[r²SCAN] tetragonal CNVZr (space group P4mm), in the TiZrCN lattice: density of states within about 0.2 eV of the Fermi level = 0.532 states/eV per atom
[r²SCAN] H4SnNI3 (space group R3): volume = 27.7 Å³ per atom
[SevenNet-l3i5 (machine-learned potential)] hexagonal Au₅Cu (space group P6̄2m): formation energy = 0.01 eV per atom
[PET-OMAD-S (machine-learned potential)] tetragonal AgIn₄Ta₅ (space group P4/mmm), at p = 4 GPa: volume = 18.0 Å³ per atom
[r²SCAN] corundum-type indium sulfide, +1.5% strain along the [0001] axis, no transverse cell relaxation: hole mass (harmonic mean over directions) = 0.708 m_e, energy relative to the unstrained cell = 1.841 meV/atom, uniaxial stress, positive in tension = 1.802 GPa
[r2SCAN-L] rhombohedral Cr₂SSe₂ (space group R3̄m): mean electron effective mass = 0.41 electron masses
[mTASK] hexagonal manganese diboride (space group P6/mmm), uniaxially strained by +1.2% along [0001]: net magnetic moment = 0.00 μB per atom [measured: unstrained MnB2 (AlB2 type, P6/mmm): saturation moment per atom 0.0833 μB (bulk magnetic measurements)]
[rVV10] C12O12Ru4S4 (space group I-43m), at 4.5 GPa: lowest optical phonon at the zone centre (negative if imaginary) = 83.05 cm⁻¹
[r²SCAN] tetragonal MnSnTe₄Tl₂ (space group I4̄2m), under biaxial strain of +2% in the (001) plane, other dimensions fixed: largest spin moment on one atom = 4.381 μB, energy relative to the unstrained cell = 3.697 meV/atom, mean in-plane stress, positive in tension = 0.904 GPa
[GGA-PBEsol] monoclinic CdPd₂ (space group C2/m): elastic Debye temperature = 275.9 K
[GGA-PBEsol] tetragonal In₃N₇Sc₄ (space group I4/mmm), at p = 3 GPa: mean electron effective mass = 0.28 electron masses
[GW (G₀W₀@PBE)] rock-salt MgS (space group Fm-3m): theoretical smallest direct gap = 5.212 eV
[r²SCAN] orthorhombic O₆PbPdPt₂ (space group Cmmm): theoretical band gap = 0.00 eV
[SCAN] α-Ta2C (space group P-3m1), -1.5% biaxial strain in the (10-10) plane (remark: doubtful): mean Fermi velocity = 4.409 10⁵ m/s
[r2SCAN+D3(BJ)] HfSnPtSe6 (space group R3), at 2 GPa: volume = 23.4 Å³ per atom
[PET-OMat-S (machine-learned potential)] monoclinic Nb₂Ru₇ (space group C2/m): lowest optical phonon at the zone centre (negative if imaginary) = 26.02 cm⁻¹
[MACE-MPA-0 (machine-learned potential)] hexagonal Cu₆MnMo (space group P6̄m2) (remark: not the ground state): volume = 12.9 Å³ per atom
[r²SCAN] trigonal Al₅Ga₃N₇P (space group P3m1): lattice constant a = 3.208 Å, lattice constant c = 21.09 Å, density = 4.179 g/cm³, mean distance to the nearest neighbour = 1.928 Å
[HSE] cubic indium phosphide (space group Pm3̄m): theoretical band gap = 0.00 eV [measured: InP (cubic (-43m), F-43m): band gap 1.35 eV]
[SevenNet-l3i5 (machine-learned potential)] trigonal Ni₃PdPt₂ (space group P3m1): volume = 13.9 Å³ per atom
[PET-OMat-S (machine-learned potential)] orthorhombic AlIrMnNi (space group Pmmm): volume = 13.1 Å³ per atom
[HSE03] TiSiC2 (space group P63mc), -1.5% uniaxial strain along [11-20]: theoretical smallest direct gap = 1.793 eV
[LDA] B2 GaRh (space group Pm3̄m): elastic constant C44 = 83.83 GPa, Poisson's ratio (Hill average) = 0.368, longitudinal speed of sound in a polycrystal = 5.401 km/s, transverse speed of sound in a polycrystal = 2.470 km/s, elastic Debye temperature = 351.1 K
[HSE] hexagonal CuLa₃S₇Zr (space group P6₃): volume = 24.0 Å³ per atom